Rb2NiAs2 (Cmcm) / DFT (PBE) / computed direct band gap: 0.18 eV
Re8In2P (P4/mmm) / r2SCAN meta-GGA / compression modulus: 217 GPa
orthorhombic Ca2BN2F (Immm, no. 71) / r2SCAN meta-GGA / crystal density: 2.78 g/cm³ / energy above the convex hull of competing phases: 70 meV atom⁻¹ / cohesive energy Ec: 5.50 eV atom⁻¹ [measured: Ca2BN2F (orthorhombic, Pnma): density = 2.745 g/cm³ (from X-ray cell)]
rhombohedral Y2Cu3Zn14 (R-3m, no. 166), no spin / r2SCAN meta-GGA / crystal density: 7.48 g/cm³ / cohesive energy Ec: 2.43 eV atom⁻¹ / density of states at the Fermi level: 0.34 per eV per atom
CsCH3 (P63mc) / r2SCAN meta-GGA / formation energy per atom: -0.17 eV atom⁻¹
tetragonal AgFeSiO4 (I-4, no. 82) / r2SCAN+rVV10 / volume per atom: 13.8 Å^3/atom
Mn2SiO4 (Imma), u: 6.5, double counting: following, kelvin: 600 / PBEsol+DMFT at 600 K with U = 6.5 eV, paramagnetic / paramagnetic DMFT band gap: 3.6 eV / largest persistent on-site moment along one axis in the paramagnetic DMFT solution: 4.9 Bohr magnetons / largest single-axis instantaneous local moment from dynamical mean-field theory: 4.87 Bohr magnetons
tetragonal CeIrPt2B (P4mm, no. 99) / r2SCAN meta-GGA / volume per atom: 15.9 Å^3/atom
SbTe2 (C2/m) / r2SCAN+rVV10 / formation energy per atom: -0.07 eV atom⁻¹
rhombohedral LiNiFeO3 (R3m, no. 160) / r2SCAN meta-GGA / magnetic moment per atom: 0.00 Bohr magnetons per atom
hexagonal TiFe6Ga6 (P6/mmm, no. 191) / r2SCAN meta-GGA / crystal density: 7.47 g/cm³ / energy above the convex hull of competing phases: 9 meV atom⁻¹ / cohesive energy Ec: 4.03 eV atom⁻¹ / density of states at the Fermi level: 0.39 per eV per atom
monoclinic Mn5O8 (C2/m, no. 12), element: Mn / PBEsol+U+V / mean Hubbard parameter U from linear-response calculations: 7.31 eV / average metal–ligand intersite Hubbard V from linear response: 1.10 eV / d-projected weight at the valence-band maximum (VBM) within PBEsol+U+V: 20 %
KLi2S2 (I4/mmm) / DFT (PBE) / volume per atom: 19.9 Å^3/atom
orthorhombic LiBe2MnN4 (Pmn2_1, no. 31) / DFT (PBE) / magnetic moment per atom: 0.00 Bohr magnetons per atom
cubic LiBa2IrO6 (Fm-3m, no. 225) / r2SCAN meta-GGA / magnitude of the spin polarization at the Fermi level: 0.0 %
monoclinic Be2PN3 (Cc, no. 9) / r2SCAN meta-GGA / computed band gap: 4.23 eV
monoclinic RbCu2TaTe4 (P2, no. 3) / HSE06 hybrid DFT / magnetic moment per atom: 0.00 Bohr magnetons per atom
orthorhombic WMoC (Pmn2_1, no. 31) / r2SCAN meta-GGA / crystal density: 13.01 g/cm³ / cohesive energy Ec: 7.14 eV atom⁻¹ / density of states at the Fermi level: 0.518 per eV per atom
trigonal LiCoPdF6 (P-31c, no. 163) / r2SCAN meta-GGA / max. atomic moment: 1.39 Bohr magnetons / magnetic polarization J: 0.00 T / energetic preference for ferromagnetism over the lowest-lying alternative ordering: -135.5 meV per magnetic atom
tetragonal Sr2PbFeO6 (I4/m, no. 87) / r2SCAN+U / magnetic moment per atom: 0.00 Bohr magnetons per atom
YbNiAl2 (Cmcm) / r2SCAN meta-GGA / formation energy per atom: -0.59 eV atom⁻¹
rhombohedral CoCrO3 (R3c, no. 161) / r2SCANh / energy gap at the r²SCANh level: 2.32 eV
tetragonal Rb2CrF5 (P4/mmm, no. 123), bands: r2scan / r2SCAN meta-GGA / bandwidth W of the frontier d manifold: 0.55 eV / largest hopping integral in the frontier d bands: 0.133 eV / spread in frontier d-orbital energies εd: 0.13 eV
rhombohedral YCuZn2Te4 (R3m, no. 160) / r2SCAN meta-GGA / volume per atom: 28.4 Å^3/atom
TlCrSe2 (R-3m) / r2SCAN meta-GGA / magnetic moment per atom: 0.75 Bohr magnetons per atom
rhombohedral Zr2Al4C5 (R-3m, no. 166) / DFT (PBE) / crystal density: 4.36 g/cm³ / energy above the convex hull of competing phases: 34 meV atom⁻¹ / cohesive energy Ec: 6.32 eV atom⁻¹ / density of states at the Fermi level: 0.19 per eV per atom
Nd4Sb3 (I-43d) / PBEsol with Hubbard-I f levels / computed energy gap within Hubbard-I (either gapless or with a 4f level as a gap edge): 0.0 eV
tetragonal MnB2O4 (I-4, no. 82) / r2SCAN meta-GGA / crystal density: 3.83 g/cm³ / cohesive energy Ec: 6.24 eV atom⁻¹
trigonal Eu2BrF3 (P-3m1, no. 164) / r2SCAN meta-GGA (remark: the magnetic order is undecided) / max. atomic moment: 6.75 Bohr magnetons / magnetic polarization J: 1.49 T / energetic preference for ferromagnetism over the lowest-lying alternative ordering: 0.0 meV per magnetic atom
monoclinic LiLa2TaO6 (C2/m, no. 12) / an optimally tuned hybrid with spin-orbit coupling / computed band gap: 6.11 eV
rhombohedral NpOsPt (R3m, no. 160) / DFT (PBE) / magnetic moment per atom: 1.18 Bohr magnetons per atom
tetragonal UTa4C5 (I4/m, no. 87) / r2SCAN meta-GGA / max. atomic moment: 0.43 Bohr magnetons / magnetic polarization J: 0.00 T / magnitude of the spin polarization at the Fermi level: 0.0 % / energetic preference for ferromagnetism over the lowest-lying alternative ordering: -19 meV per magnetic atom